Simulation summary

HSE06 predicts that the nitrogen-on-oxygen substitutional defect in amorphous indium-gallium-zinc oxide (In:Ga:Zn molar ratio of 5:1:6) (O site, d(O–Zn) = 1.94, 1.97, 2.03 Å and d(O–In) = 2.10 Å in the defect-free cell) (remark: a learned potential made the glass; not checked against measurements, and a related check on crystals missed; one site in one model) has a V_O filling energy per ½N2 (charge 0 vacant, -1 occupied, εF at the CBM, negative if energy is released) of 1.17 eV and a V_O filling energy per ½N2 (charge +2 vacant, -1 occupied, εF at the CBM, negative if energy is released) of 1.82 eV.

r2SCAN-D4//ωB97X-D3(BJ) predicts that gaseous TiF2(NH3)⁻ (doublet, anion of: amminedifluorotitanium) has an Eel(quartet) − Eel(doublet) of 0.15 eV.

ωB97M-V//r2SCAN+rVV10 with a CCSD(T) cluster correction predicts that the reaction O-Si(SiCl3)Cl2* + H → O-Si(SiCl3)Cl* + HCl (ligand's removal by a hydrogen atom; following O-H* + Si2Cl6 → O-Si(SiCl3)Cl2* + HCl; the grafted Si is bonded to one O of the surface; SiCl3 = trichlorosilyl) on α-cristobalite SiO2(101) terminated by 4.9 non-geminal single silanol groups per nm² (1.63 nm² surface cell) (remark: not checked against measurements) has an activation barrier from the adsorbed state of 0.84 eV, a TS energy vs. separated reactants of 0.85 eV, an activation energy of the reverse reaction starting from the adsorbed products of 0.89 eV and an overall reaction barrier, maximum energy rise from any state to a subsequent state, including product desorption of 0.85 eV.

r2SCAN gives an O atom (bonded to 3 In; 3.90 Å from the defect) at interstitial H (charge -1; as H on metal; nearest metals In at 1.9 Å, In at 1.9 Å, In at 2.4 Å, Zn at 2.7 Å and In at 3.0 Å) in amorphous InGaZnO_x (In/Ga/Zn molar ratio 10/1/1) (remark: such values missed their lab check; a learned potential made the glass; usually not the lowest form at this charge; the sign means little, as η is near 1) a ¹⁷O NMR quadrupolar coupling parameter C_Q of 2.62 MHz and an EFG asymmetry parameter η of 0.92.

ωB97M-V//PBE0-D3(BJ) predicts that the gas-phase reaction MoO2Cl2(CO) → MoO2Cl2 + CO (remark: this method missed its lab check; a ligand is only loosely held) has a bond dissociation energy at 298 K (as an enthalpy) of 5.9 kJ/mol, a Gibbs energy change on reaction at 298 K and 1 bar of -28 kJ/mol, a Gibbs energy change on reaction at 500 K and 1 bar of -53 kJ/mol and a Gibbs energy change on reaction at 700 K and 1 bar of -79 kJ/mol.

PBEsol gives Pd_i diffusion in monoclinic zirconia (path: the lowest for long-range travel within one plane, charge 0) (remark: not checked against measurements) a diffusion barrier of 2.45 eV, an activation volume for migration (positive when the barrier increases with pressure) of 10.1 Å^3, a strain derivative of the migration barrier for biaxial strain in the (001) plane (tensile positive) of -124 meV/% and a change in migration barrier per unit tensile strain, uniaxial stress along [100] of -16 meV/%.

PBEsol + Boltzmann transport with electron-phonon scattering gives fluorite-type PtSn2 (remark: the same calculation in r2SCAN missed its lab check) a phonon contribution to the electrical resistivity at 295 K of 11.6 μΩ·cm and an electron mean free path λ at 295 K, from the ρλ product and the phonon-limited resistivity of 12.0 nm.

HSE06-D3(BJ)//r2SCAN+rVV10 predicts that the etch step (*Ge)(*GeH)(*Si)SiH + H2O(g) → (*Ge)(*GeH)SiH(OH) + *SiH (H2O breaking the Si-Si back bond) on H-covered Si0.5Ge0.5(100) surface (2×1, 1 H on each dimer atom) (attack on the 2.36 Å bond of Si, initial distances to H, Si, Ge and Ge of 1.49, 2.36, 2.40 and 2.45 Å respectively, 1.22 nm² slab cell) (remark: its k-points omit Γ, so the gap may be too wide; one random arrangement of the alloy) has a computed band gap of the thin slab before the reaction step, including surface states of 2.07 eV, a slab HOMO energy vs. vacuum before the reaction step of -5.27 eV, a slab conduction band minimum (CBM) including surface states, relative to vacuum, before reaction of -3.20 eV, a computed band gap of the thin slab at the transition state, including surface states of 1.93 eV and a computed gap between the highest occupied and lowest unoccupied levels of the thin slab with adsorbed products, including surface states of 2.16 eV.

transition-state theory on optB88-vdW//r2SCAN+rVV10 predicts that bis(ethylcyclopentadienyl)ruthenium adsorbed on a full inhibitor layer of ethanol (bound by EtOH → C2H5O* + ½ H2; 5.4 per nm²) on bare (0001) face of cobalt (1.47 nm² supercell) (remark: not checked against measurements; with estimated vibrations) has a common logarithm of k_des in s⁻¹ for the molecularly adsorbed species leaving intact at 150 °C of 10.1, a common logarithm of k_des in s⁻¹ for the molecularly adsorbed species leaving intact at 250 °C of 11.7 and a common logarithm of k_des in s⁻¹ for the molecularly adsorbed species leaving intact at 350 °C of 12.7.

r2SCAN+rVV10 predicts that AlH3(NMe3) adsorbed on bare Ir(111) (adsorbed as the whole molecule, 0.98 per square nanometre) (remark: at best metastable, as a reacted form is lower in r2SCAN+rVV10) has a substrate deformation energy E_def,sub of 0.00 eV, an adsorbate distortion energy of 0.05 eV, an interaction energy of adsorbate and substrate frozen in their adsorbed geometries of -0.52 eV and a non-local dispersion part of the adsorption energy of -0.42 eV.

r2SCAN predicts that a C vacancy near the interface of SiO2 on 4H-SiC(11-20) (site coordinated to 4 Si in the 4H-SiC layer, at a distance of 6.8 Å from interface 2) (remark: one site in one model; shallow levels aren't counted) has a stable charge state at the VBM of 4H-SiC of 2 e and a lowest-formation-energy charge state at the 4H-SiC conduction band minimum of -2 e.

r2SCAN gives N on O's site in amorphous InGaZnO4 of low density (4.75 g/cm³) (at an O site originally bonded to Ga at 1.82 Å, In at 2.06 Å, In at 2.11 Å) (remark: a learned potential made the glass; not checked against measurements, and a related check on crystals missed; one site in one model) an E(+/-) - E_VBM of 1.11 eV.